Simulation summary

At the r²SCAN+rVV10 level, AgSbTe2 in P4/mmm shows an elastic tensor component C11 of 83.4 GPa, an elastic tensor component C12 of 61.9 GPa, an elastic tensor component C13 of 31.5 GPa, an elastic tensor component C33 of 125 GPa, an elastic tensor component C44 of 16.3 GPa and an elastic tensor component C66 of 45.6 GPa.

According to r²SCAN, MnNi5Zn4 intermetallic in P4/mmm has an orbital-resolved DOS at EF for Mn 3d (eV⁻¹ per Mn atom) of 0.23, an orbital-resolved DOS at EF for Ni 3d (eV⁻¹ per Ni atom) of 0.42 and an orbital-resolved DOS at EF for Zn 3d (eV⁻¹ per Zn atom) of 0.009.

At the r²SCAN level, Ti5C4O in Immm shows a mean atomic volume of 10.1 Å³ per atom.

According to r²SCAN, ordered Ta0.5Nb0.5Ga in Pmc2_1 has an Im ε_inter at ħω = 3 eV of 15 and an Im ε_inter at ħω = 5 eV of 8.1.

At the HSE06 level, Ca6AsP2N in P2_1/c shows a theoretical minimum direct energy gap of 1.84 eV and a theoretical SOC-corrected band gap of 1.83 eV.

According to r²SCAN+U, CoSn(PO4)2 in P21/m has a net magnetization of 0.00 μB/atom.

According to r²SCAN, Y3Sc2Cu3 in Immm has a real part of the relative permittivity at 633 nm of -3.8 and an imaginary permittivity ε″ at 633 nm of 11.

According to r²SCAN+rVV10, Mg6GaBi3 intermetallic in Pbam has a mean atomic volume of 25.9 Å³ per atom.

According to r²SCAN, Pd5CuAg4 intermetallic in P4/mmm has a D(EF) of 0.40 per eV per atom.

According to r²SCAN, the lanthanum magnesium germanide LaMgGe in Pnma has a plasma frequency of 2.29 eV, a Fermi velocity vF (rms) of 3.63 ×10⁵ m/s, a ρλ of 37.2 ×10⁻¹⁶ Ω m², an ωp,min of 1.92 eV, a maximum plasma frequency of 2.77 eV and a resistivity–mean free path product along the best axis of 28.3 ×10⁻¹⁶ Ω m².

At the r²SCAN+rVV10 shifted to the HSE06 gap level, the vanadium oxide VO3 in C2/m shows an index of refraction for b-polarized light (589 nm) of 2.08, a refractive index at 589 nm in a direction 27° from the a axis of 2.12 and a refractive index (589 nm, 31° from c) of 2.17.

According to r²SCAN, the strontium iron nickel arsenide SrFeNiAs2 in I-4m2 has a D(EF) of 0.47 per eV per atom.